Computed values

[DFT (PBE)] hafnium niobium nitride (HfNb3N4) [Imm2], (100) surface plane, 7.5 Å slab: electronic density of states near the Fermi level (within about 0.2 eV) = 0.613 states/eV per atom
[DFT (PBE)] NiFe [Cmmm], (010) surface, 10.8 Å film: electronic density of states near the Fermi level (within about 0.2 eV) = 0.813 states/eV per atom, spin polarisation of the electronic states near the Fermi level = -71.13 %, maximum local spin moment = 2.944 Bohr magnetons
[DFT (PBEsol)] Fe2PtNi intermetallic [Pmmm], (110) surface plane, 6.3 Å slab: electronic density of states near the Fermi level (within about 0.2 eV) = 0.862 states/eV per atom, spin polarisation of the electronic states near the Fermi level = -66.86 %, maximum local spin moment = 2.854 Bohr magnetons
[DFT (PBEsol)] ordered Hf0.5Zr0.5Si, thin film exposing the (100) face, film thickness ~11 Å, plane indexed on the ordered lattice, Nb replacing the outermost Zr atoms: electronic density of states near the Fermi level (within about 0.2 eV) = 0.484 states/eV per atom
[DFT (PBE)] Pd2SnGe [Pmn21], (100) surface, 7.1 Å film (remark: doubtful): electronic density of states near the Fermi level (within about 0.2 eV) = 0.424 states/eV per atom
[DFT (LDA)] Au3Li [Pm-3m], (111) surface, 11.5 Å film (remark: doubtful): electronic density of states near the Fermi level (within about 0.2 eV) = 0.396 states/eV per atom
[SCC-DFTB (tight binding)] hcp Ag [P63/mmc], (10-10) surface, 7.5 Å film: electronic density of states near the Fermi level (within about 0.2 eV) = 0.332 states/eV per atom
[optB88-vdW] TaNbC [P3m1], (11-20) surface, 7.8 Å film: electronic density of states near the Fermi level (within about 0.2 eV) = 0.650 states/eV per atom
[DFT (PBE)] L12 ZrIr3: electronic density of states near the Fermi level (within about 0.2 eV) = 0.710 states/eV per atom, ⟨vF⟩ = 4.989 10⁵ m/s
[DFT (LDA)] cobalt nickel silicide (CoNiSi2) [Pmm2], (110) surface plane, 6.6 Å slab: electronic density of states near the Fermi level (within about 0.2 eV) = 0.630 states/eV per atom, maximum local spin moment = 0.000 Bohr magnetons
[optB86b-vdW] TiTaSiGe [Cm]: electronic density of states near the Fermi level (within about 0.2 eV) = 0.492 states/eV per atom, ⟨vF⟩ = 4.466 10⁵ m/s
[DFT (LDA)] 1T-TiSe2, 2D sheet, 3 layers thick: electronic density of states near the Fermi level (within about 0.2 eV) = 0.316 states/eV per atom
[DFT (PBEsol)] scandium nitride (ScN), thin film exposing the (110) face, about 10 Å thick, with tantalum in place of the outermost scandium: electronic density of states near the Fermi level (within about 0.2 eV) = 0.477 states/eV per atom
[WC] body-centered cubic Nb, (001) surface plane, 4.9 Å slab: electronic density of states near the Fermi level (within about 0.2 eV) = 0.925 states/eV per atom
[DFT (PBE)] CdO, (110) film, about 8 Å thick (remark: doubtful): electronic density of states near the Fermi level (within about 0.2 eV) = 0.158 states/eV per atom
[PBE+D3(BJ)] zirconium tin selenide (ZrSnSe4) [P2/m], 2D sheet, 3 layers thick: electronic density of states near the Fermi level (within about 0.2 eV) = 0.248 states/eV per atom
[DFT (PBEsol)] MnCu5 intermetallic [P2/m]: electronic density of states near the Fermi level (within about 0.2 eV) = 0.461 states/eV per atom, spin polarisation of the electronic states near the Fermi level = -36.61 %, maximum local spin moment = 3.540 Bohr magnetons
[DFT (PBEsol)] iron nickel boride (FeNiB) [Fmmm], (110) surface plane, 7.1 Å slab: electronic density of states near the Fermi level (within about 0.2 eV) = 0.828 states/eV per atom, spin polarisation of the electronic states near the Fermi level = -37.83 %, maximum local spin moment = 2.738 Bohr magnetons
[DFT (r2SCAN)] Ti2PtNiSi2 [Pmn21], (100) surface, 5.6 Å film: electronic density of states near the Fermi level (within about 0.2 eV) = 0.881 states/eV per atom
[DFT (PBE)] molybdenum silicide (MoSi) [P213], (001) surface plane, 7.3 Å slab: electronic density of states near the Fermi level (within about 0.2 eV) = 0.745 states/eV per atom
[DFT (LDA)] CoAg intermetallic [R-3m], (10-10) surface plane, 6.3 Å slab: electronic density of states near the Fermi level (within about 0.2 eV) = 1.295 states/eV per atom, spin polarisation of the electronic states near the Fermi level = -73.54 %, maximum local spin moment = 1.847 Bohr magnetons
[DFT (PBE)] zirconium nitride (ZrN) [P63/mmc]: electronic density of states near the Fermi level (within about 0.2 eV) = 0.262 states/eV per atom
[DFT (LDA)] hcp Ru [P63/mmc], (10-10) surface plane, 7.0 Å slab: electronic density of states near the Fermi level (within about 0.2 eV) = 1.378 states/eV per atom
[DFT (PBEsol)] ordered TiSi0.5Ge0.5 [P-6m2] (remark: doubtful): electronic density of states near the Fermi level (within about 0.2 eV) = 0.450 states/eV per atom